Q: What does r2SCAN give for MnCoGe2 (P2_1/m, No. 11) (remark: the magnetic order is undecided)?
A: The maximum on-site magnetic moment is 3.58 μB, the magnetization is 0.77 T, the Fermi-level spin polarization magnitude is 54 % and the ferromagnetic stabilization energy relative to the lowest competing magnetic order is 0.0 meV per magnetic atom.

Task: estimate the r2SCAN result for a Li6Mn2ON2S(010) slab (Pc, No. 7).
Answer: ionisation energy 2.65 eV